First-principles data

crystal & space group & system & functional & remark & surface energy [J m⁻²] \\
\hline
Hf$_{2}$TaRu(110) & P4/mmm, No. 123 & 4.5-Å-thick slab & PET-MAD-S 1.6 (machine-learned potential) & - & 2.08 \\
Hf$_{4}$C$_{2}$AsS(11$\bar{2}$0) & P$\bar{6}$m2, No. 187 & 8.4-Å-thick slab & optB88-vdW & doubtful: it includes the strain energy of another functional's geometry & 2.48 \\
SrMgPd$_{4}$Sn$_{2}$(11$\bar{2}$0) & R$\bar{3}$m, No. 166 & 11.3-Å-thick slab & r²SCAN+D3(BJ)-ATM & - & 1.13 \\
Cu2HgGeS2Te2 & Fmm2 & (110) surface, 8.7 Å film & MACE-MPA-0 (machine-learned potential) & doubtful: the cells may differ in a second way, such as a distortion that only some of them made, so their differences needn't come from the stated change & 0.33 \\